Simulation summary

In the lab, VO(OH)2 (C2/c) shows a density of 3.24 g/cm³ (duttonite).
Q: What does r2SCAN+U+rVV10 give for VO(OH)2 (space group C2/c)?
A: The energy above hull is 0.0 meV/atom and the density is 3.35 g/cm³.

Task: estimate the r²SCAN result for KLi4NbO5 (space group P-1).
Answer: energy above hull 0.0 meV/atom, cohesive energy 4.95 eV/atom and density 3.34 g/cm³